Calculated properties

amorphous SiO2 surface carrying 4.1 × 10¹⁴ OH/cm², band of the twist of CH2 bonded to two C (one mode per cell) at the reacting site after the step O-H* + O-Si(nPr)Cl2* → (O)2Si(nPr)Cl* + HCl (earlier: Si(nPr)Cl3 binds at O-H and loses Cl as HCl), slab model with a cell area of 1.5 nm² by PBEsol (remark: not checked against measurements; one small patch, and a learned potential made the glass; the product may have lower forms) => infrared intensity (per cell, field normal to the surface) 0.1 km/mol